{"compound": "ScSe3", "space_group": "P-31m", "method": "rev-vdW-DF2", "magnetization M [μB/atom]": 0.00}
{"compound": "K2Ga7Sn", "space_group": "P-4m2", "method": "r2SCAN+rVV10", "magnetization M [μB/atom]": 0.00}
{"compound": "SrPd5Si", "space_group": "P4/mmm", "method": "r2SCAN", "magnetization M [μB/atom]": 0.00}
{"compound": "CsSbTe2", "space_group": "R3m", "method": "r2SCAN+rVV10", "magnetization M [μB/atom]": 0.00}